Calculated properties

yttrium-doped R3m InGaZnO4 with a dopant concentration of 3.1×10²¹ cm⁻³ (25% of the zinc sites), crystal with Ga and Zn in separate layers, periodic array of neutral dopants, at the undoped r2SCAN lattice, no spin-orbit coupling by HSE06 on r2SCAN geometries (remark: this method missed its lab check) -> c-axis optical effective mass of the undoped host at the same electron density in the rigid-band approximation 1.05 mₑ, optical effective mass perpendicular to the c axis (undoped host, rigid bands, same electron concentration) 0.532 mₑ
perovskite-type LaErO3, stress-free, space group Pnma, pseudocubic axes a ≤ b ≤ c by DFT-LDA (remark: this method missed its lab check) -> lattice parameter a 4.149 Å, cell length b 4.149 Å, lattice constant c 4.152 Å, formula unit volume Vfu 71.42 Å^3